{"formula": "monoclinic NaAsSe₃", "sg": "C2/m", "xc": "r2SCAN meta-GGA", "E_f [eV/atom]": -0.44}
{"formula": "triclinic AgCuIn₂Se₂S₂", "sg": "P1", "xc": "r2SCAN meta-GGA", "E_f [eV/atom]": -0.58}